Simulation summary

With DD-PBE0, we obtain for interstitial H in amorphous In-Ga-Zn-O with an In:Ga:Zn atomic ratio of 2:2:1 (structure 7, 168 atoms per cell, E_F = E_C, μ = ½E(H₂)) (remark: a learned potential made the glass; not checked against measurements) a lowest defect formation energy over all sites, charge state +1 of -0.61 eV and a minimum E_form over sites (q = -1, non-hydride structures omitted at q = -1) of 0.33 eV.
With RPBE//rev-vdW-DF2, we obtain for the surface reaction IrH(PF₃)₃(a) → IrH(PF₃)₂(a) + PF₃(a) over Si-terminated IrSi(011) (axes b < a < c) (remark: this method puts whole depositions too far uphill) a Δ_rE for separately adsorbed species of -0.88 eV.
Calculations on the near-interface indium dangling bond (backed by two phosphorus atoms and one oxygen atom) in a stack of Al₂O₃ on indium-terminated InP(001) (0.4 Å into InP from interface 1 (cation-terminated top (001) face of InP, in contact with Al₂O₃)) with DFT-HSE06 (remark: one site in one model; includes a wider rearrangement of the stack; this method failed its lab check on Si and SiC) yield an effective correlation energy U for defect charge q = 0 of 0.12 eV.
With CCSD(T)//ωB97X-D3(BJ), we obtain for the gas-phase dissociative electron attachment e⁻ + In(NMe2)2 → In(NMe2) + NMe2⁻ (remark: not checked against measurements) a 0 K thermochemical threshold energy of 0.13 eV.
With CCSD(T)//ωB97X-D3(BJ), we obtain for the gas-phase dissociative electron attachment e⁻ + SnH2Me2 → SnHMe2 + H⁻ (remark: not checked against measurements) a 0 K thermochemical threshold energy of 2.54 eV.
Calculations on Ga on Si's site next to N on O's site in α-quartz SiO2 (space group P3221) (charge +1, spin 1/2, about C1 symmetry, nucleus: O with 2 Si at 1.58 to 1.61 Å, 3.55 Å from the atom with the most spin) with r2SCAN on HSE06 geometries yield a ¹⁷O NQCC of -4.99 MHz and a net spin within the atom's Voronoi cell of 0.011 electrons.
Calculations on cubic zinc-blende Al₀.₆₇Sc₀.₃₃N with Ge substituted on 12.5% of the cation sites and 4.17% of the cation sites left vacant for charge compensation (cell and ions relaxed to zero stress, single Al₂₄Sc₁₆Ge₆N₄₈ SQS cell) with HSE06 on r2SCAN+rVV10 geometries (remark: this method missed its lab check) yield a calculated band gap (counting any defect levels) of 2.95 eV.
Calculations on COS adsorbed on bare RuAl(110) (coverage 1.00 per nm², intact) with r2SCAN+rVV10 in VASP (remark: this method missed its lab check; at best metastable, as a reacted form is lower in r2SCAN+rVV10) yield an adsorption energy E_ads (negative = exothermic) of -1.95 eV.
With r2SCAN+rVV10, we obtain for the reaction MoO2Cl2 → MoO2Cl* + Cl* at a full inhibitor layer of acetic acid (bound by AcOH → C2H3O2* + ½ H2; 7.4 per nm²), less one molecule per cell, on bare W(110) (1.48 nm² cell) (remark: not checked against measurements; a product has no bond to the surface, and might desorb; the inhibitors move aside, over an unknown barrier) a final-state energy with products adsorbed, relative to reactants at infinite separation of 0.17 eV.
With r2SCAN+rVV10, we obtain for a Cl atom (bonded to Hf of the surface; accepting an H bond from O) of reacted Si(nPr)Cl3 (split into C3H7Cl2Si (on Hf and O) and Cl (on Hf)) on (1̄11)-oriented monoclinic HfO₂ after surface hydroxylation (2.3 × 10¹⁴ terminal and 2.3 × 10¹⁴ bridging OH groups/cm²) (θ = 0.76 nm⁻²) (remark: other products may be lower) a Cl–Hf(surf) bond length of 2.48 Å, a H-bond distance as acceptor, measured to the H on the donor O of 2.31 Å and a vertical position with respect to the top non-H surface atom prior to adsorption of 0.9 Å.
With ωB97M-V//ωB97X-D3(BJ), we obtain for dissociative electron ionisation of an isolated GeH₃Cl molecule giving neutral GeH₂Cl, H⁺ and 2 outgoing electrons (remark: not checked against measurements) a 0 K thermochemical threshold energy of 16.93 eV.
Calculations on wurtzite Al₀.₆₇Sc₀.₃₃N with 4.17% Ca and 4.17% Ti on the cation sublattice (cell and ions relaxed to zero stress, single Al₂₈Sc₁₆Ti₂Ca₂N₄₈ SQS cell) with DFT (LDA) yield a static dielectric tensor component ε_11 = ε_22 at constant strain (3 ∥ c) of 10.34 and a static dielectric constant along c at fixed strain of 14.75.
Calculations on hydroxylated bixbyite Y2O3(111), with 3.1 bridging OH per nm², after adsorbing 1.0 HF per nm² (1.94 nm² cell) with rev-vdW-DF2//r2SCAN+rVV10 yield a shift of the vacuum level from the unmodified surface, relative to the potential deep in the slab of -0.08 eV.
With one-shot HSE06 on r2SCAN+rVV10 orbitals and geometries, we obtain for a free-standing (100) film of 6 cation layers cut from body-centred tetragonal (P42/mnm) ZnO (Miller indices referred to a 5.5 × 5.5 × 3.3 Å cell, clean surface) (remark: not checked against measurements; the k-mesh can miss a band edge) a bulk-referenced electron affinity (average of the two surfaces) of 4.57 eV.
With rev-vdW-DF2 with HSE06 band edges, we obtain for La substituting for Pb in ordered PbZr₀.₅Ti₀.₅O₃ (space group #160) (Wyckoff 3a site with 9 O neighbours, mean distance 2.77 Å, chemical potentials set to the elemental phases) (remark: not checked against measurements) a ΔH_f (E_F = E_VBM + E_g/2) of -5.76 eV and a lowest-formation-energy charge state at midgap of 1 e.
Calculations on the reaction cyclo[C(CH2CH3)CH2CH2CHCH]* → EtCpH* + H* on Ru(10-15) (EtCpH: 1-ethylcyclopentadiene) with harmonic transition-state theory on r2SCAN+rVV10//rev-vdW-DF2 (remark: the same calculation in rev-vdW-DF2 missed its lab check on barriers) yield a log10 of the forward rate constant in s⁻¹ at 200 °C of 12.0, a log10 of the forward rate constant in s⁻¹ at 300 °C of 12.2, a log10 of the forward rate constant in s⁻¹ at 400 °C of 12.4 and a log10 of the reverse reaction rate per site in s⁻¹ at unit coverages and 300 °C of 6.2.
With r2SCAN+rVV10, we obtain for an orthorhombic (Pca2_1) Hf₀.₅Zr₀.₅O₂(111) ferroelectric capacitor with Ru(0001) electrodes at zero bias (hcp ruthenium strained onto a cation-ordered film of 6 cation planes, sharp-interface monodomain model, P relative to the cubic CaF₂-type structure, 1/2 oxygen atom inserted per terminal cation at the upper interface, polarized from top to bottom) (remark: not checked against measurements) a ratio of the out-of-plane polarization in the middle of the film to that of the bulk of 90 %.
Calculations on gaseous SCl2 (name: sulfur dichloride) with ωB97M-V without VV10//ωB97X-D3(BJ) (remark: not checked against measurements) yield an isotropic static electronic polarizability of 7.68 Å^3.
Calculations on a surface Ti atom (bonded to 7 Si, and to C of the adsorbate; level with the adsorbate-free surface's top heavy atom) beside intact adsorbed SiMe3(NHSiMe3) on clean C54 TiSi₂(001) surface (θ = 0.64 nm⁻²) with r2SCAN on r2SCAN+rVV10 geometries (remark: the thin slab distorts; the surface is metastable, as it has a lower form; a bond of the surface opens) yield a ground-state Bader charge of Ti of 1.27 e and a net Bader charge of the core-ionized titanium atom, core-hole charge included of 0.88 e.
With DFT (LDA), we obtain for wurtzite GaN with 4.17% Li and 8.33% Si on the cation sublattice (cell and ions relaxed to zero stress, single Ga₄₂Si₄Li₂N₄₈ SQS cell) (remark: not checked against measurements) a static dielectric tensor component ε_11 = ε_22 at constant strain (3 ∥ c) of 9.78 and a static dielectric constant along c at fixed strain of 10.74.
Calculations on perovskite KTaO3 ((001) film at -2% biaxial strain, space group P4mm) with HSE06 on r2SCAN+rVV10 geometries (remark: not checked against measurements) yield a calculated band gap of 3.75 eV.
Calculations on Y-doped wurtzite Al₀.₇₅Sc₀.₂₅N with Y on 4.17% of cation sites (cell and ions relaxed to zero stress, single Al₃₄Sc₁₂Y₂N₄₈ SQS cell) with r2SCAN+rVV10 yield an average Z*_Born(Al) for directions perpendicular to c of 2.62 e, a mean Z*_zz of Al (z ∥ c) of 2.72 e, an average Z*_Born(Sc) for directions perpendicular to c of 3.00 e, a mean Z*_zz of Sc (z ∥ c) of 3.27 e, an average Z*_Born(Y) for directions perpendicular to c of 3.29 e and a mean Z*_zz of Y (z ∥ c) of 3.37 e.
Calculations on the gas-phase ion-pair formation e⁻ + SiMe3Cl → SiMe3⁺ + Cl⁻ + e⁻ with ωB97M-V//ωB97X-D3(BJ) (remark: not checked against measurements) yield a 0 K thermochemical threshold energy of 7.62 eV.
Calculations on an Al atom (bonded to 4 N at 1.89 to 1.91 Å; 3.4 Å from the defect's centre; 4.2 Å into the Al0.25Ga0.75N from the interface at the Ga face (0001) of GaN) at interstitial H (charge +1; 5.4 Å into the Al0.25Ga0.75N from the interface at the Ga face (0001) of GaN) in a stack of pseudomorphic Al₀.₂₅Ga₀.₇₅N/GaN(0001) with r2SCAN ΔSCF on HSE06 geometries (remark: atoms' shifts narrowly missed their lab check; one small model of the interface; the alloy is an ordered stand-in; the frozen core made Al's shifts 12% off in test molecules) yield an Al 2p binding energy shift referenced to the average in the interior of defect-free Al₀.₂₅Ga₀.₇₅N of 0.39 eV.
Calculations on the etch step (*C)3Si(OH) + HF(g) + H2O(g) → (*C)3SiF + H2O(g) + H2O(g) (HF replacing OH, with H2O as the proton's relay) on 4H-SiC(0001) surface with each topmost Si atom capped by one OH (0.98 nm² surface cell) with transition-state theory on HSE06-D3(BJ)//r2SCAN+rVV10 with a ωB97M-V cluster correction (remark: r2SCAN+rVV10 missed its lab check on barriers; on the hexagonally stacked one of this polytype's two terraces) yield a log10 of the rate constant in s⁻¹ for passage from the adsorbed state through the TS at 25 °C of -16.2, a log10 of the rate constant in s⁻¹ for passage from the adsorbed state through the TS at 250 °C of -4.7 and a log10 of the rate constant in s⁻¹ for passage from the adsorbed state through the TS at 600 °C of 1.3.
Calculations on the gas-phase dissociative electron attachment e⁻ + SiMeCl2 → SiCl2⁻ + CH3 with r2SCAN-D4//ωB97X-D3(BJ) (remark: not checked against measurements) yield a 0 K thermochemical threshold energy of 0.79 eV.
Calculations on the asymmetric 61° (5̄ 5 2̄)/(1̄ 1 1) boundary in a θ-CuAl₂ bicrystal with RPBE (remark: not checked against measurements; sensitive to the k-points) yield a specific grain boundary energy of 0.2 J m⁻².
With DFT-HSE06, we obtain for a-InGaZnO (In:Ga:Zn = 4:1:1) with one O atom replaced by N (on the site of a host O formerly bound to In (2.12 Å), In (2.15 Å), In (2.17 Å) and In (2.20 Å)) (remark: a learned potential made the glass; not checked against measurements, and a related check on crystals missed; one site in one model) an O vacancy filling energy relative to ½N₂ (q = 0 empty, q = -1 filled, E_F at the CBM, negative if exothermic) of 0.54 eV and an O vacancy filling energy relative to ½N₂ (q = +2 empty, q = -1 filled, E_F at the CBM, negative if exothermic) of 1.84 eV.
Calculations on the CH₃(ads) layer on HfSi(210) (Si-term., b < c < a) (surface cell area 1.07 nm²) with RPBE//rev-vdW-DF2 (remark: not checked against measurements) yield an adsorption energy per adsorbate averaged over the adlayer, 10.3 per square nanometre, negative if bound of -1.00 eV and an adsorption energy per adsorbate averaged over the adlayer, 11.2 per square nanometre, negative if bound of -0.91 eV.
With DFT-HSE06, we obtain for Al substituting for Ge in cristobalite-like GeSe₂ (space group #122) (remark: a lower state may be missing; the host's gap may be too narrow; not checked against measurements) a (+/-) defect level above the top of the valence band of 0.31 eV and a (+/-) defect level below the bottom of the conduction band of 2.17 eV.
With ωB97M-V//ωB97X-D3(BJ), we obtain for the gas-phase dissociation SiHFBr⁺ → SiFBr + H⁺ (remark: not checked against measurements) a D(0 K) of 7.36 eV.
With B3LYP-D4/C-PCM, we obtain for the third transition state in the aqueous cleavage of the Si-C bond of SiF-CH2 at a corner of the cage Si4(CH2)6, whose other corners bear H (a cluster model of SiC) by water (3 further explicit waters, in pure water, associative path; at this point: Si-C breaks and H transfer) an internuclear distance of the scissile Si–C bond to the leaving group of 2.560 Å and a magnitude of the imaginary frequency ν‡ of 615 cm⁻¹.